r²SCAN gives tetragonal ordered Ta2Ge0.5Si0.5 in P4/mcc (remark: metallic, and in good metals electrons carry most of the heat) a bulk over shear modulus of 1.97, a longitudinal sound speed of 5.16 km/s, a transverse sound speed of 2.84 km/s, a mean sound speed of 3.16 km/s, a Debye temperature of 371 K and a minimum lattice thermal conductivity of 0.93 W/(m K).